Calculated properties

We ran DFT (PBEsol) on the (10-10) facet of Au3Rh2Y3 in P-62m, #189 (12.3 Å film) and found that its work function Φ is 3.5 eV.
When the (11-20) surface of YAgAl in P-6m2 (9.1 Å film) is calculated with r2SCAN meta-GGA (remark: doubtful: the cells may differ in a second way, such as a distortion that only some of them made, so their differences needn't come from the stated change), the work function Φ is 3.9 eV.
We ran r2SCAN meta-GGA on substitutional Cd on the Zn site in chalcopyrite-type SnZnSb2 (1 in 8) and found that its substitution energy E_sub is 0.2 eV.
When the (001) facet of LaCaSe2 in I41/amd, #141 (17.8 Å film) is calculated with v2-sregTM (remark: doubtful), the work function Φ is 2.4 eV.
We ran vdW-DF-cx on the (001) facet of Cu2PdPt8 in C2/m, #12 (11.8 Å film) and found that its work function Φ is 5.2 eV.
When Al2SrGe2O8 in P-3, #147 is calculated with r2SCAN meta-GGA, the average electron effective mass is 0.44 mₑ.
When a neutral Se vacancy (next to 1 Cd and 3 Mg) in Mg2Cd5Se2Te5 in Cm (42-atom cell, from the pure elements) is calculated with DFT (PBEsol) (remark: doubtful: it relaxed to a cell whose proportions differ from the given one's by over 8%), the formation enthalpy is 3.4 eV.
We ran r2SCAN meta-GGA on Al6W4Ta in Amm2, #38 and found that its average distance from W to its 13 nearest neighbors is 2.849 Å.